Q: What does DFT-PBEsol give for a neutral manganese-on-phosphorus antisite defect (site 1 of 3) in Ir3MnLa2P4 in P-4m2, tetragonal (30-atom cell, from the pure elements) (remark: doubtful: the cell isn't fully relaxed)?
A: The E_form is 1.95 eV.

Task: estimate the WC result for a neutral silicon-on-ruthenium antisite defect in RuMgSi4 in Fmmm, orthorhombic (24-atom cell, from the pure elements) (remark: doubtful: it includes the strain energy of another functional's geometry).
Answer: E_form 4.95 eV

Q: What does GAM give for neutral interstitial carbon in Al4Pt2TaTi in Pmm2, orthorhombic (32-atom cell, from the pure elements) (remark: doubtful: it includes the strain energy of another functional's geometry)?
A: The E_form is 2.12 eV.

Q: What does DFT-HSE06 give for the neutral rubidium vacancy in Tl3RbI4 in Cmmm, orthorhombic (32-atom cell, from the pure elements) (remark: doubtful: it includes the strain energy of another functional's geometry)?
A: The E_form is 4.15 eV.

Q: What does AM05 give for the neutral arsenic self-interstitial in Ag3AsO4 in P-1, triclinic (32-atom cell, from the pure elements) (remark: doubtful: it includes the strain energy of another functional's geometry)?
A: The E_form is 1.54 eV.

Task: estimate the DFT-r2SCAN result for the neutral calcium self-interstitial in Mg4Ca3 in P63/m, hexagonal (28-atom cell, Mg-rich).
Answer: E_form 1.10 eV

Q: What does DFT-r2SCAN give for the neutral rhodium vacancy in Al12RhRu in Amm2, orthorhombic (56-atom cell, from the pure elements)?
A: The E_form is 3.83 eV.

Task: estimate the DFT-r2SCAN result for a neutral nitrogen-on-arsenic antisite defect in ZnLaAsN in P63mc, hexagonal (32-atom cell, from the pure elements).
Answer: E_form 1.77 eV

Task: estimate the DFT-HSE06 result for the neutral selenium vacancy (next to 1 Cu, 1 Sc and 2 Zr) in ZrCuScSe4 in Imma, orthorhombic (28-atom cell, from the pure elements) (remark: doubtful: it includes the strain energy of another functional's geometry).
Answer: E_form 3.85 eV

Task: estimate the DFT-r2SCAN result for the neutral magnesium vacancy (site 1 of 3) in Zn3Cd2Mg3S8 in Pm, monoclinic (32-atom cell, from the pure elements).
Answer: E_form 6.24 eV

Task: estimate the DFT-r2SCAN result for a neutral Zn vacancy (next to 4 Te) in HgZn4STe4 in Cm (30-atom cell, from the pure elements) (remark: doubtful).
Answer: E_form 2.58 eV

Task: estimate the DFT-PBEsol result for the neutral indium vacancy in In2HgS4 in I41/amd, tetragonal (28-atom cell, from the pure elements) (remark: doubtful).
Answer: E_form 5.36 eV